DFT results

crystal; space group; functional; result
Nb3Se2S4; P3m1; r2SCAN+rVV10; "4d-projected local density of states at the Fermi level per eV per niobium atom 0.89; 4p-projected local density of states at the Fermi level per eV per selenium atom 0.078; 3p-projected local density of states at the Fermi level per eV per sulfur atom 0.14"
triclinic Na₆(PF₆)F₆; P1̄; r2SCAN shifted to the HSE06 gap; "RI at 589 nm (25° from the c axis) 1.32; RI at 589 nm (vibration direction 24° from b) 1.33; refractive index for 589 nm light polarised at an angle of 42° to the a-axis 2.59"
monoclinic Cs₃Nd₂TbTe₆; C2/m; r2SCAN+rVV10; "Tb–Te nearest-neighbor distance 3.12 Å; Nd–Te nearest-neighbor distance 3.19 Å; Cs–Te nearest-neighbor distance 3.77 Å"
monoclinic SrFe(PO₄)F₂; P2₁/c; HSE06; largest sphere-integrated Fe moment magnitude 4.09 μ_B
CrB-type LuGa; -; r²SCAN; "absorption cross section per particle volume (C_abs/V) for a small sphere immersed in water, 400 to 700 nm 21 μm²/μm³; absorption cross section per particle volume (C_abs/V) for a small sphere immersed in water, 700 to 1350 nm 6.6 μm²/μm³"
sodalite-type Ca₄Al₆O₁₂S; I4̄3m; r²SCAN; formation enthalpy -3.2 eV atom⁻¹
C11H11ClN2Sn; P-1; r2SCAN+rVV10; "modulus of rigidity 4.7 GPa; Young's modulus 12.4 GPa; negative ratio of transverse to axial strain 0.32; volumetric mass density 1.95 g cm⁻³; B 10.8 GPa; elastic anisotropy (universal index) 3.9"
tetragonal La₈InBi₅; I4̄; r2SCAN+rVV10; net magnetic moment μ 0.3 μ_B/atom
ZrTiAl; Cmcm; r²SCAN; "magnitude of the Ti quadrupole coupling constant 7.99 MHz; highest pure quadrupole resonance frequency of titanium 1.69 MHz; electric field gradient (EFG) Vzz at aluminum nuclei 1.34 ×10²¹ V/m²; asymmetry parameter of the electric field gradient at Al 0.28; magnitude of the Al quadrupole coupling constant 4.76 MHz; highest pure quadrupole resonance frequency of aluminum 1.41 MHz"
monoclinic Sc₅SiSe₅; C2/m; r²SCAN; (ρλ)_max (worst transport axis) 42.1 ×10⁻¹⁶ Ω m²
orthorhombic La₅Ni₆Ga₁₁; Cmmm; r²SCAN; "La 5d orbital occupancy per atom 2.3; centre of gravity of the occupied La 5d states with respect to the Fermi energy -2.84 eV; La 4f orbital occupancy per atom 0.2; centre of gravity of the occupied La 4f states with respect to the Fermi energy -1.76 eV; Ni 3d orbital occupancy per atom 8.8; centre of gravity of the occupied Ni 3d states with respect to the Fermi energy -2.13 eV"
monoclinic Hf₂Au₆Zn; C2/m; r²SCAN; "Au–Zn nearest-neighbor distance 2.80 Å; Hf–Au nearest-neighbor distance 2.83 Å"